DFT results

compound & system & method & remark & result \\
\hline
(001)-oriented monoclinic HfO2 between (001)-oriented Ti3AlC electrodes & Al atom (bonded to 1 O at 1.92 Å, 1 C at 2.05 Å and 4 Ti at 2.76 to 3.00 Å; bonded to the added C; in the electrode's outer plane) at interstitial C (0.5 Å outside the electrode's outer plane) in a stack & LAK ΔSCF on r²SCAN geometries & atoms' shifts narrowly missed their lab check; one small model of the interface; the stack's own moments are left out & Al 2p BE (vs. EF, calibrated to one measured line) 73.08 eV \\
4H-SiC & complex formed by silicon-site vanadium and silicon-site phosphorus, 4H polytype, charge 0, spin 1, on the quasi-cubic site of Si and the quasi-cubic site of Si, about C1 symmetry, nucleus: Si with 4 C at 1.83 to 1.93 Å, 3.08 Å from the atom with the most spin & HSE06 & - & Voronoi atomic spin population ρ 0.009 electrons; atomic s spin population ρs (PAW sphere) 0.004 electrons; p-projected spin magnetization within the atom's PAW sphere 0.004 electrons; integrated d spin density inside the atomic PAW sphere -0.001 electrons \\
Ge/Ce co-doped tetragonal ZrO2 (P42/nmc) with 6.25% Ge and 6.25% Ce on the cation sites & stress-free, Zr28Ge2Ce2O64 SQS supercell, one configuration & HSE06 on r²SCAN+rVV10 geometries & not checked against measurements & computed band gap (counting any defect levels) 4.1 eV \\
Ge silicate Ge-O scission by H2O2(aq) (cluster model GeF3-OSi(OH)3, no O-O scission) & 3 additional explicit H₂O, etchant at 1 mol L⁻¹, alternative pathway (associative) rather than the lowest found & LC-ωPBE-D3(BJ)/SMD//B3LYP-D4 & this method missed its lab check; rough, as a constrained structure stands in for a saddle & Gibbs free energy barrier at 25 °C (largest rise from the reactants or any preceding minimum) 47.6 kJ/mol \\